First-principles data

bare anatase TiO2(101), etch step *TiCl + HCl(g) → *TiCl-Cl + H (on 1 O) (HCl splitting its H-Cl bond; once the site has reacted with 1 HCl), 1.16 nm² cell by rev-vdW-DF2//r²SCAN+rVV10 (remark: not checked against measurements) → reactant adsorption energy before reaction (negative means binding) -0.62 eV
monoclinic HfO2 in P21/c, Te on O's site, on the O site with 4 Hf neighbours at a mean 2.20 Å, net spin 1 μB at charge +5 and 0 μB at charge +4, in a metastable form at charge +4 by HSE06 + one-dimensional multiphonon theory (remark: it has rearranged away from the named sites; one charge is never the lowest (negative U); an unsure charge correction; the host also self-traps holes; the repulsion is overstated; such values missed their lab check badly, and real capture can be far faster) → σp(T = 300 K) for direct multiphonon capture of a hole at a defect of charge +4 4.2e-24 cm², σp(T = 450 K) for direct multiphonon capture of a hole at a defect of charge +4 8.3e-23 cm², direct multiphonon rate coefficient for hole capture at T = 300 K into the defect with initial charge q = +4 2.7e-17 cm³/s, activation energy of the hole capture cross section near 300 K for charge state +4 0.21 eV
monoclinic (P21/c) Hf0.5Zr0.5O2 with Y on 12.5% of the cation sites, Ce on 6.25% of the cation sites and compensating vacancies on 3.12% of the O sites, stress-free, one quasi-random Hf13Zr13Y4Ce2O62 cell by HSE06 on r²SCAN+rVV10 geometries (remark: not checked against measurements; the monoclinic phase is strongly distorted) → calculated VBM–CBM gap (counting any defect levels) 3.68 eV
dried amorphous SiO2 surface with strained, exposed Si and a free OH density of 1.4 nm⁻², C atom (bonded to H, O and C) of intact adsorbed benzaldehyde, coverage 0.69 per nm² by r²SCAN on r²SCAN+rVV10 geometries (remark: one small patch, and a learned potential made the glass; the surface is metastable, as it has a lower form; at best metastable, as a reacted form is lower) → ground-state partial charge on C from Bader analysis 0.76 e
a-InGaZnO (In:Ga:Zn = 2:1:1), O atom (bonded to 3 In and 1 Ga; 3.92 Å from the defect) at interstitial H (charge -1; as H on metal; nearest metals Zn at 1.6 Å, Ga at 1.8 Å, In at 3.0 Å, In at 3.2 Å and Zn at 3.3 Å) by HSE06 on r²SCAN geometries (remark: such values missed their lab check; a learned potential made the glass; usually not the lowest form at this charge) → ¹⁷O QCC (C_Q) -1.24 MHz
C6H6* on Ru(10-15) by optB88-vdW//rev-vdW-DF2 (remark: the same calculation in rev-vdW-DF2 missed its lab check on binding energies) → harmonic Gibbs free energy of adsorption at 10 Pa and 200 °C -1.18 eV, harmonic Gibbs free energy of adsorption at 10 Pa and 300 °C -0.93 eV, harmonic Gibbs free energy of adsorption at 10 Pa and 400 °C -0.68 eV
2H-WS2 in P63/mmc, interstitial Ta, with the pure elements as reservoirs by r²SCAN+rVV10 with HSE06 band edges (remark: a lower state may be missing; not checked against measurements) → E_form (EF at midgap) 4.41 eV, lowest-formation-energy charge state at midgap 2 e
a-Si3N4 surface bearing 4.3 NH2 groups and 4.3 NH groups per nm², reaction N-H* + Ru(cymene)(chd) → N-Ru(chd)(cymene·H)* (Ru(cymene)(chd) = (1,3-cyclohexadiene)(p-cymene)ruthenium), 1.16 nm² cell, gas at 10 Pa by transition-state theory on rev-vdW-DF2//r²SCAN+rVV10 (remark: this method missed its lab check on sticking probabilities; a lower path may exist; crowded by its periodic images; its edge-sharing tetrahedra may be unusually reactive; one patch of a glass that a learned potential made; the saddle may be that of another motion; the slab has a lower form; with estimated vibrations) → log10 of the rate constant from the adsorbed state in s⁻¹ at 250 °C -2.2
gas-phase dissociative ionization e⁻ + Ga(OiPr) → Ga⁺ + OiPr + 2 e⁻ by CCSD(T)//ωB97X-D3(BJ) (remark: not checked against measurements) → 0 K thermochemical threshold energy 10.21 eV
substitutional N on the O site in amorphous In-Zn-O (In:Zn = 5:1), at an O site originally bonded to In at 2.04 Å, In at 2.07 Å, In at 2.11 Å by HISS (remark: a learned potential made the glass; not checked against measurements, and a related check on crystals missed; a single hole may be bound too weakly; one site in one model) → correlation energy U 0.42 eV
gaseous TaCl5(PMe3), name: pentachloro(trimethylphosphine)tantalum by ωB97X-D3(BJ) → shortest Ta–Cl bond length (central atom to ligand) 2.291 Å, largest Ta–Cl separation between centre and ligand 2.342 Å, r(Ta-P) 2.656 Å, smallest chlorine–tantalum–chlorine angle 88 °, largest ∠Cl–Ta–Cl 165 °, smallest chlorine–tantalum–phosphorus angle 79 °
gaseous NiCl2(py), py: pyridine by r²SCAN-D4//PBE0-D3(BJ) → E(BS singlet) − E(triplet) 44.4 kJ/mol